Formula, Case, Theory, Remark, Result
As in place of one Al atom 4.1 Å below the Al/Co-terminated CoAl(110) surface, -, rev-vdW-DF2, -, Δz of As from the topmost clean-surface atoms (positive outward) -4.12 angstrom; Δr(As) relative to the lattice site 0.00 angstrom; r(As–nearest Co) 2.37 angstrom; r(As–nearest Al) 2.89 angstrom; partial charge on As from Bader analysis -0.29 e; largest atomic displacement in the host lattice 0.07 angstrom
"adsorption layer of CH3C on the (210) facet of HfSi (silicon termination, cell edges b < c < a)", cell cross-section 1.07 nm^2, optB88-vdW//rev-vdW-DF2, not checked against measurements, "E_form per adsorbate (mean, 8.4 nm⁻², reference states CH4(g), H2(g)) 2.07 eV; E_form per adsorbate (mean, 9.4 nm⁻², reference states CH4(g), H2(g)) 2.24 eV; E_form per adsorbate (mean, 10.3 nm⁻², reference states CH4(g), H2(g)) 2.44 eV; E_form per adsorbate (mean, 11.2 nm⁻², reference states CH4(g), H2(g)) 2.60 eV"
gas-phase reaction B(OiPr)3 + H2S → B(OiPr)2(SH) + iPrOH, -, transition-state theory on PBE0-D3(BJ), not checked against measurements; the barrier from the reactants' complex may be much higher, log10 of the rate per molecule in s⁻¹ at a co-reactant partial pressure of 100 Pa and 200 °C -9.2; log10 of the rate per molecule in s⁻¹ at a co-reactant partial pressure of 100 Pa and 300 °C -7.2; log10 of the rate per molecule in s⁻¹ at a co-reactant partial pressure of 100 Pa and 400 °C -5.8
gas-phase dissociative electron attachment e⁻ + Ru(acac)3 → Ru(acac)2⁻ + acac, acac: acetylacetonato, B2GP-PLYP-D3(BJ)//ωB97X-D3(BJ), not checked against measurements, minimum energy thermochemically required for the reaction at 0 K 2.01 eV